| crystal | space group | method | near-Fermi-level density of states (DOS, window half-width ≈ 0.4 eV) [states/eV per atom] | spin polarization ratio near the Fermi energy [%] | largest on-site spin moment [μ_B] |
|---|---|---|---|---|---|
| MnFe$_{8}$Pd$_{2}$Ni | Pmm2 | r2SCAN | 0.741 | -58.70 | 3.196 |